[DFT (LDA)] Os2P2NCl (Pc), -1.5% uniaxial strain along [010]: a-axis lattice constant = 5.587 Å, lattice parameter b = 5.514 Å, unit-cell parameter c = 5.611 Å, crystallographic density Dx = 10.06 g/cc, mean nearest-neighbour distance = 2.087 Å, shortest Cl–neighbor distance in the first coordination shell = 2.252 Å